According to r²SCAN, the Si interstitial in AlN (aluminum nitride) (remark: the spin is unsure; a lower state may be missing; the guest may have taken a host atom's site) has a number of unpaired spins in charge state +4 of 0.0.
According to r²SCAN, Co substituting for Al in monoclinic ordered Sc0.125Al0.875N (Cm) (chemically ordered alloy, 2a site, 4 N neighbors, mean bond length 1.91 Å) has a number of unpaired spins in charge state +1 of 5, a number of unpaired spins in charge state 0 of 4, a number of unpaired spins in charge state -1 of 3, a number of unpaired spins in charge state -2 of 2, a local magnetic moment on the Co atom in charge state +1, within its PAW sphere of 2.99 μ_B and a local magnetic moment on the Co atom in charge state 0, within its PAW sphere of 2.81 μ_B.
At the r²SCAN level, the Ni interstitial in sapphire (aluminum oxide) (remark: a lower state may be missing) shows a number of unpaired spins in charge state +4 of 0.0, a number of unpaired spins in charge state +3 of 1, a number of unpaired spins in charge state +2 of 2, a number of unpaired spins in charge state +1 of 1, a number of unpaired spins in charge state 0 of 0.0 and a number of unpaired spins in charge state -2 of 0.0.
According to r²SCAN, interstitial Mo in rutile SnO2 (P42/mnm) (remark: the spin is unsure; a lower state may be missing) has a number of unpaired spins in charge state +3 of 3, a number of unpaired spins in charge state +2 of 2, a local magnetic moment on the Mo atom in charge state +3, within its PAW sphere of 2.44 μ_B and a local magnetic moment on the Mo atom in charge state +2, within its PAW sphere of 1.86 μ_B.
At the r²SCAN level, Mo on Al's site in YAG (Y3Al5O12) (Ia-3d) (on the 16a site with 6 O neighbours at a mean 1.92 Å) (remark: the spin is unsure) shows a number of unpaired spins in charge state +3 of 0.0, a number of unpaired spins in charge state +2 of 1, a number of unpaired spins in charge state +1 of 2, a number of unpaired spins in charge state 0 of 3, a local magnetic moment on the Mo atom in charge state +2, within its PAW sphere of 0.85 μ_B and a local magnetic moment on the Mo atom in charge state +1, within its PAW sphere of 1.69 μ_B.
According to r²SCAN, the O interstitial in rhombohedral aluminium fluoride (remark: the spin is unsure; a lower state may be missing) has a number of unpaired spins in charge state +1 of 1, a number of unpaired spins in charge state 0 of 0.0, a number of unpaired spins in charge state -1 of 1, a local magnetic moment on the O atom in charge state +1, within its PAW sphere of 0.59 μ_B and a local magnetic moment on the O atom in charge state -1, within its PAW sphere of 0.47 μ_B.
At the r²SCAN level, Sb substituting for Al in monoclinic ordered Ga0.125Al0.875N (Cm) (alloy with ordered site occupancy, 4b crystallographic site with 4 adjacent nitrogen atoms, 1.89 Å away on average) shows a number of unpaired spins in charge state +2 of 0.0, a number of unpaired spins in charge state +1 of 1, a number of unpaired spins in charge state 0 of 0.0, a number of unpaired spins in charge state -1 of 1, a number of unpaired spins in charge state -2 of 0.0 and a local magnetic moment on the Sb atom in charge state +1, within its PAW sphere of 0.15 μ_B.
At the r²SCAN level, Au substituting for Si in zinc-blende Ge0.5Si0.5 (remark: the spin is unsure) shows a number of unpaired spins in charge state 0 of 1, a number of unpaired spins in charge state -1 of 0.0 and a local magnetic moment on the Au atom in charge state 0, within its PAW sphere of 0.13 μ_B.
According to r2SCAN+rVV10, the Ni interstitial in α-germanium selenide (remark: a lower state may be missing) has a number of unpaired spins in charge state +1 of 1, a number of unpaired spins in charge state 0 of 0.0 and a local magnetic moment on the Ni atom in charge state +1, within its PAW sphere of 0.42 μ_B.
According to r²SCAN, the Ta interstitial in α-silicon nitride (remark: the spin is unsure; a lower state may be missing) has a number of unpaired spins in charge state -3 of 0.0, a local magnetic moment on the Ta atom in charge state +4, within its PAW sphere of 0.76 μ_B, a local magnetic moment on the Ta atom in charge state +3, within its PAW sphere of 1.40 μ_B, a local magnetic moment on the Ta atom in charge state +2, within its PAW sphere of 0.66 μ_B and a local magnetic moment on the Ta atom in charge state -2, within its PAW sphere of 0.59 μ_B.
According to r²SCAN, the Ni interstitial in 4H-silicon carbide (remark: a lower state may be missing) has a number of unpaired spins in charge state +2 of 2, a number of unpaired spins in charge state +1 of 1, a number of unpaired spins in charge state 0 of 0.0, a local magnetic moment on the Ni atom in charge state +2, within its PAW sphere of 1.13 μ_B and a local magnetic moment on the Ni atom in charge state +1, within its PAW sphere of 0.43 μ_B.
At the r²SCAN level, the O interstitial in InN (indium nitride) (remark: the spin is unsure; a lower state may be missing) shows a number of unpaired spins in charge state +2 of 2, a number of unpaired spins in charge state +1 of 1, a local magnetic moment on the O atom in charge state +2, within its PAW sphere of 0.40 μ_B and a local magnetic moment on the O atom in charge state +1, within its PAW sphere of 0.15 μ_B.
At the r²SCAN level, Cr substituting for Hf in orthorhombic ordered Hf0.5Zr0.5O2 (Cmmm) shows a number of unpaired spins in charge state +2 of 0.0, a number of unpaired spins in charge state +1 of 1, a number of unpaired spins in charge state 0 of 2, a number of unpaired spins in charge state -1 of 3, a number of unpaired spins in charge state -2 of 4 and a number of unpaired spins in charge state -3 of 5.
According to r²SCAN, the Cu interstitial in A-type lanthana (remark: the spin is unsure; a lower state may be missing) has a number of unpaired spins in charge state +3 of 0.0, a number of unpaired spins in charge state +2 of 1, a number of unpaired spins in charge state +1 of 0.0, a number of unpaired spins in charge state -1 of 0.0 and a local magnetic moment on the Cu atom in charge state +2, within its PAW sphere of 0.48 μ_B.
At the r²SCAN level, the N interstitial in AlAs (aluminum arsenide) (remark: the spin is unsure; a lower state may be missing) shows a number of unpaired spins in charge state +1 of 0.0, a number of unpaired spins in charge state 0 of 1, a number of unpaired spins in charge state -1 of 0.0, a number of unpaired spins in charge state -3 of 0.0 and a local magnetic moment on the N atom in charge state 0, within its PAW sphere of 0.07 μ_B.
At the r²SCAN level, Ru on Li's site in ferroelectric LiNbO3 (R3c) (remark: the spin is unsure) shows a number of unpaired spins in charge state +1 of 0.0, a number of unpaired spins in charge state -1 of 0.0, a local magnetic moment on the Ru atom in charge state +6, within its PAW sphere of 0.70 μ_B, a local magnetic moment on the Ru atom in charge state +5, within its PAW sphere of 1.37 μ_B, a local magnetic moment on the Ru atom in charge state +4, within its PAW sphere of 2.07 μ_B and a local magnetic moment on the Ru atom in charge state +3, within its PAW sphere of 1.57 μ_B.